Simulation summary

Q: What does r²SCAN+rVV10 give for the band of the Si-O stretch of O bonded to Mo and Si (one mode per cell) at the reacting site after the step O-MoOCl3* + H2O → O-MoOCl2(OH)* + HCl (earlier: MoOCl4 binds at O-H and loses Cl as HCl) on α-cristobalite SiO2(101) with 4.9 single silanols per nm² (1.6 nm² cell) (remark: not checked against measurements; the product may have lower forms)?
A: The infrared intensity (per cell, field normal to the surface) is 260 km/mol.